First-principles data

crystal, system, method, Mo-O Wiberg bond order (bond to the leaving group), intrinsic atomic orbital charge on the central Mo [e], intrinsic atomic orbital charge on the leaving O [e]
the transition state in the aqueous cleavage of the Mo-O bond of MoO2(OH)-OMoO2OH (a cluster model of MoO3) by acid hydrolysis with H3O⁺, "no further explicit waters, etchant at 1 mol/L, hydrolysis; at this point: Mo-O breaks", ωB97M-V/SMD//B3LYP-D4, 0.05, 1.97, -0.61